With DFT (LDA), we obtain for the (100) surface of α-cristobalite-like CO2 in P41212 (6.0 Å film) a nearest-neighbor distance averaged over all atoms of 1.288 Å, a z_max − z_min of the slab's atomic positions of 5.727 Å and a shortest nearest-neighbor distance of 1.184 Å.

Calculations on a L12 Ni3Mn(111) slab (6.1 Å thick) with DFT-PBEsol yield a nearest-neighbor distance averaged over all atoms of 2.451 Å, a z_max − z_min of the slab's atomic positions of 4.156 Å and a shortest nearest-neighbor distance of 2.446 Å.

With DFT-PBEsol, we obtain for a trigonal zirconium niobium nitride Zr2NbN3(10-10) slab in P-3m1 (11.0 Å thick) a nearest-neighbor distance averaged over all atoms of 2.137 Å, a z_max − z_min of the slab's atomic positions of 9.762 Å and a shortest nearest-neighbor distance of 1.957 Å.

With DFT (LDA), we obtain for a rhombohedral Ga2GeTe(11-20) slab in R3m (4.2 Å thick) a nearest-neighbor distance averaged over all atoms of 2.468 Å, a z_max − z_min of the slab's atomic positions of 2.986 Å and a shortest nearest-neighbor distance of 2.420 Å.

Calculations on the (11-20) surface of Al5P3As2 in R3m (5.9 Å film) with DFT-PBE yield a nearest-neighbor distance averaged over all atoms of 2.376 Å, a z_max − z_min of the slab's atomic positions of 4.537 Å and a shortest nearest-neighbor distance of 2.332 Å.

With DFT-PBEsol, we obtain for the (11-20) surface of NaBa3N in P63/mmc (8.3 Å film) a nearest-neighbor distance averaged over all atoms of 2.975 Å, a z_max − z_min of the slab's atomic positions of 7.825 Å and a shortest nearest-neighbor distance of 2.640 Å.

With DFT-PBEsol, we obtain for the (110) surface of NaBi in P4/mmm (4.8 Å film) a nearest-neighbor distance averaged over all atoms of 3.197 Å, a z_max − z_min of the slab's atomic positions of 2.657 Å and a shortest nearest-neighbor distance of 3.065 Å.

Calculations on the (110) surface of anatase HfO2 in I41/amd (5.6 Å film) with DFT-PBEsol yield a nearest-neighbor distance averaged over all atoms of 1.947 Å, a z_max − z_min of the slab's atomic positions of 4.563 Å and a shortest nearest-neighbor distance of 1.927 Å.

Calculations on a scheelite-type YAsO4(001) slab (5.6 Å thick) with DFT (r2SCAN) yield a nearest-neighbor distance averaged over all atoms of 1.797 Å, a z_max − z_min of the slab's atomic positions of 4.588 Å and a shortest nearest-neighbor distance of 1.692 Å.

With DFT-PBEsol, we obtain for a rhombohedral NaSbSeTe(11-20) slab in R3m (10.6 Å thick) a nearest-neighbor distance averaged over all atoms of 2.799 Å, a z_max − z_min of the slab's atomic positions of 8.575 Å and a shortest nearest-neighbor distance of 2.615 Å.

With PBE+D3(BJ), we obtain for a freestanding sheet of CdI2-type HfS2 (3-layer) a nearest-neighbor distance averaged over all atoms of 2.544 Å, an out-of-plane distance between the outermost atoms of 14.47 Å and an average interlayer spacing of 5.776 Å.

With DFT-PBEsol, we obtain for a cubic Ta-W compound TaW3(110) slab in Fm-3m (6.7 Å thick) a nearest-neighbor distance averaged over all atoms of 2.700 Å, a z_max − z_min of the slab's atomic positions of 4.546 Å and a shortest nearest-neighbor distance of 2.680 Å.